DFT results

compound, system, functional, remark, "relaxed depth d of the Br that remains, measured down from the host's highest atom [Å]", "number of the slab's bonds left broken between the atoms that remain, after relaxing", "N_new, new bonds in the slab between remaining atoms after relaxing"
(2×1)-reconstructed silicon (100) surface with one bromine atom bonded to each dimer atom, "one impact of a neutral 25 eV Br atom, impinging along the normal, aimed 0.1 Å from the highest Si, with the line 0.77 Å from an Br atom 2.1 Å over the top and 0.10 Å from an Si atom in the top level, surface at 0 K", r²SCAN molecular dynamics, "not checked against measurements; one trajectory, not a mean", -2.3, 4, 6